Simulation summary

With harmonic transition-state theory on rev-vdW-DF2, we obtain for ligand dissociation (Al(CH3CH(CH2)CH3)3Cl* → Al(CH3CH(CH2)CH3)2Cl* + CH3CH(CH2)CH3*) on the Al/Rh termination of RhAl(110) (remark: this method missed its lab check on barriers; an adsorbate has partly split) a log₁₀(k_−1/s⁻¹), reverse step, per site with θ = 1 for each reacting adsorbate, T = 300 °C of 0.8.
Calculations on SiCl3CH3* dissociation to CH3* and SiCl3* on the silicon-terminated (021) surface of C49-phase TiSi2 (a < c < b setting) with harmonic transition-state theory on RPBE//rev-vdW-DF2 yield a log₁₀(k_−1/s⁻¹), reverse step, per site with θ = 1 for each reacting adsorbate, T = 300 °C of -7.5 and a log10 of the reactive sticking coefficient at 300 °C of -24.7.
With harmonic transition-state theory on optB88-vdW//rev-vdW-DF2, we obtain for the reaction HCOOH* → CHOH* + O* on Ru(0001) precovered with 1.3 PhEt per nm² (1.59 nm² cell, PhEt: ethylbenzene) (remark: the same calculation in rev-vdW-DF2 missed its lab check on clean surfaces' barriers; an adsorbed state may be short-lived) a log₁₀(k_−1/s⁻¹), reverse step, per site with θ = 1 for each reacting adsorbate, T = 300 °C of 4.0.
With harmonic transition-state theory on r2SCAN+rVV10//rev-vdW-DF2, we obtain for the reaction SiF4* → SiF3* + F* on Si-terminated tetragonal MoSi2(112) precovered with 7.3 Si per nm² (1.24 nm² cell) (remark: the same calculation in rev-vdW-DF2 missed its lab check on clean surfaces' barriers; the surface itself rearranges; the layer rearranges into a lower form than its reference; the search may have missed a lower arrangement of the layer) a log₁₀(k_−1/s⁻¹), reverse step, per site with θ = 1 for each reacting adsorbate, T = 300 °C of -1.4.
With harmonic transition-state theory on RPBE//rev-vdW-DF2, we obtain for the reaction TaH3Cp2* → TaH3(Cp)* + (Cp)* on Si-terminated TaSi2(10-12) (remark: the surface itself rearranges; it probably has a faster way to split; DFT didn't follow the whole path) a log₁₀(k_−1/s⁻¹), reverse step, per site with θ = 1 for each reacting adsorbate, T = 300 °C of -1.8.
Calculations on the step CpTiCl3 + AlH2 -> CpTiCl2 + AlH2Cl (all species adsorbed) on Al-terminated gamma-TiAl(110) with harmonic transition-state theory on rev-vdW-DF2 (remark: this method missed its lab check on barriers; a bond is so stretched that an adsorbate may be little more than its pieces) yield a log₁₀(k_−1/s⁻¹), reverse step, per site with θ = 1 for each reacting adsorbate, T = 300 °C of -0.3.
With harmonic transition-state theory on r2SCAN+rVV10//rev-vdW-DF2, we obtain for the reaction MoF6* + Si* → MoF5* + SiF* on Mo(110) (remark: the same calculation in rev-vdW-DF2 missed its lab check on barriers; only an estimate, as no saddle converged; further bonds break past the saddle) a log₁₀(k_−1/s⁻¹), reverse step, per site with θ = 1 for each reacting adsorbate, T = 300 °C of -9.8.
With harmonic transition-state theory on RPBE//rev-vdW-DF2, we obtain for the dissociation of adsorbed HCOOH into adsorbed HCOO and H on Rh(111) with 1.9 preadsorbed Cp ligands per nm² (1.57 nm² cell) a log₁₀(k_−1/s⁻¹), reverse step, per site with θ = 1 for each reacting adsorbate, T = 300 °C of 6.8.
With harmonic transition-state theory on optB88-vdW//rev-vdW-DF2, we obtain for the reaction Al(CH3)3Cl* → Al(CH3)3* + Cl* on W(110) (remark: the same calculation in rev-vdW-DF2 missed its lab check on barriers; the barrier may be far too high, as the path may not begin at the reactant's lowest pose; further bonds break past the saddle) a log₁₀(k_−1/s⁻¹), reverse step, per site with θ = 1 for each reacting adsorbate, T = 300 °C of 4.3.
With harmonic transition-state theory on r2SCAN+rVV10//rev-vdW-DF2, we obtain for the reaction Cu(CH3C(O)CHC(CH2)O)(acac)* → Cu(acac)* + CH3C(O)CHC(CH2)O* on Al-terminated θ-CuAl2(001) (acac: acetylacetonate) (remark: the same calculation in rev-vdW-DF2 missed its lab check on barriers; the surface itself rearranges) a log₁₀(k_−1/s⁻¹), reverse step, per site with θ = 1 for each reacting adsorbate, T = 300 °C of 0.4.
Calculations on the reaction Ni(tmeda)Cl* + Al(CH3)3Cl* → Ni(tmeda)(CH3)Cl* + Al(CH3)2Cl* on Al/Ni-terminated NiAl(110) (tmeda: tetramethylethylenediamine) with harmonic transition-state theory on rev-vdW-DF2 (remark: this method missed its lab check on barriers; a bond is so stretched that an adsorbate may be little more than its pieces; the barrier may be far too high, as the path may not begin at the reactant's lowest pose; only an estimate, as no saddle converged; further bonds break past the saddle) yield a log₁₀(k_−1/s⁻¹), reverse step, per site with θ = 1 for each reacting adsorbate, T = 300 °C of -7.7.
With harmonic transition-state theory on RPBE//rev-vdW-DF2, we obtain for the dissociation step *Ti(NH3)Br → *TiBr + *NH3 on the (100) facet of TiN terminated by both N and Ti (remark: a lower minimum than the products' lies just after the saddle) a log₁₀(k_−1/s⁻¹), reverse step, per site with θ = 1 for each reacting adsorbate, T = 300 °C of 10.9.